DFT results

HSE06 run on Rb2TiCl4Br2 (I4/mmm), +0.8% biaxial strain in the (001) plane finished: lattice constant a = 7.378 Å, lattice constant c = 10.34 Å, density = 3.070 g/cm³, mean distance to the nearest neighbour = 2.676 Å, shortest distance from Cl to its first shell of neighbours = 2.334 Å, longest distance from Cl to its first shell of neighbours = 2.334 Å
r²SCAN run on SrAuP (P-6m2) finished: lattice constant a = 4.335 Å, lattice constant c = 12.80 Å, density = 7.547 g/cm³, mean distance to the nearest neighbour = 2.759 Å
HSE06 run on SnPb₄SeTe₄ (C2/m), uniaxial [001] strain of +1% finished: lattice constant a = 15.04 Å, lattice constant b = 4.521 Å, lattice constant c = 11.22 Å, density = 7.710 g/cm³, mean distance to the nearest neighbour = 3.151 Å, shortest distance from Sn to its first shell of neighbours = 3.176 Å
r2SCAN+rVV10 run on HgGeTe (P3m1) finished: lattice constant a = 4.189 Å, density = 8.089 g/cm³, mean distance to the nearest neighbour = 2.868 Å, mean distance from Ge to its 6 nearest neighbours = 2.890 Å
r²SCAN run on ordered SrGaAlTe₀.₅S₃.₅ (Cm), uniaxial [100] strain of -2.4% finished: lattice constant a = 10.60 Å, lattice constant b = 10.73 Å, lattice constant c = 6.063 Å, density = 3.474 g/cm³, mean distance to the nearest neighbour = 2.405 Å, shortest distance from S to its first shell of neighbours = 2.263 Å
r²SCAN run on BaIr2Ni (R3m) finished: lattice constant a = 4.332 Å, lattice constant c = 16.66 Å, density = 10.68 g/cm³, mean distance to the nearest neighbour = 2.614 Å
r²SCAN run on ilmenite-type ZnSnO₃ (R-3), +3% biaxial strain parallel to (0001) finished: lattice constant a = 5.458 Å, lattice constant c = 13.71 Å, density = 6.537 g/cm³, mean distance to the nearest neighbour = 2.056 Å, shortest distance from Sn to its first shell of neighbours = 2.070 Å, longest distance from Sn to its first shell of neighbours = 2.133 Å [experimental value: unstrained ZnSnO3 (ilmenite, R-3): a = 5.284, c = 14.091 Å (powder X-ray diffraction)]
r²SCAN run on BaAg₂Si₂ (I4/mmm), -1% biaxial strain parallel to (110) finished: lattice constant a = 4.569 Å, lattice constant c = 10.31 Å, density = 6.312 g/cm³, mean distance to the nearest neighbour = 2.696 Å, shortest distance from Si to its first shell of neighbours = 2.354 Å, longest distance from Si to its first shell of neighbours = 2.680 Å
r²SCAN run on RbAlSi (P-6m2) finished: lattice constant a = 4.245 Å, lattice constant c = 5.839 Å, density = 2.561 g/cm³, mean distance to the nearest neighbour = 2.904 Å
r²SCAN run on NbMo2Si6 (C222) finished: lattice constant a = 4.683 Å, lattice constant b = 8.053 Å, lattice constant c = 6.536 Å, density = 6.107 g/cm³, mean distance to the nearest neighbour = 2.544 Å, shortest distance from Nb to its first shell of neighbours = 2.586 Å
r²SCAN run on LaLuSe₃ (Pnma) finished: lattice constant a = 7.677 Å, lattice constant b = 10.30 Å, lattice constant c = 6.958 Å, density = 6.650 g/cm³, mean distance to the nearest neighbour = 2.809 Å
HSE06 run on Na₃NbS₂Se₂ (Fmm2) finished: lattice constant a = 9.559 Å, lattice constant b = 11.05 Å, lattice constant c = 7.536 Å, density = 3.202 g/cm³, mean distance to the nearest neighbour = 2.550 Å
r²SCAN run on ordered Sn₀.₅Ge₀.₅S₀.₂₅Se₀.₇₅ (R3m), uniaxial [11-20] strain of -1.5% finished: lattice constant a = 4.015 Å, lattice constant c = 44.03 Å, density = 5.333 g/cm³, mean distance to the nearest neighbour = 2.685 Å, shortest distance from Sn to its first shell of neighbours = 2.683 Å, longest distance from Sn to its first shell of neighbours = 3.370 Å
r²SCAN run on AgAlSnTe4 (I-4) finished: lattice constant a = 6.328 Å, lattice constant c = 11.88 Å, density = 5.335 g/cm³, mean distance to the nearest neighbour = 2.685 Å
r²SCAN run on Ca₂PtO₄ (Cmmm) finished: lattice constant a = 6.782 Å, lattice constant b = 9.212 Å, lattice constant c = 3.229 Å, density = 5.585 g/cm³, mean distance to the nearest neighbour = 2.141 Å
r²SCAN run on ZrNbAl₄ (F-43m) finished: lattice constant a = 7.363 Å, density = 4.860 g/cm³, mean distance to the nearest neighbour = 2.751 Å